Calculated properties

Ni (space group Fm-3m), {100}-microfaceted close-packed step (A step) on the (111) surface, no reconstruction, monolayer-high, from the (112) vicinal surface with 5.7 Å wide terraces | RPBE on rescaled PBEsol geometries (remark: the same calculation in r2SCAN+rVV10 missed its lab check) | step formation energy E$_{step}$ per unit cell along the step: 363 meV | E$_{step}$ per unit length: 144.6 meV/Å
Rh (space group Fm-3m), step along [1-12] on the (110) surface, unreconstructed, one layer high, from the vicinal (5 3 -1) surface with terraces 4.4 Å wide | LDA on rescaled PBEsol geometries (remark: the same calculation in r2SCAN+rVV10 missed its lab check) | step formation energy E$_{step}$ per unit cell along the step: 337 meV | E$_{step}$ per unit length: 73.3 meV/Å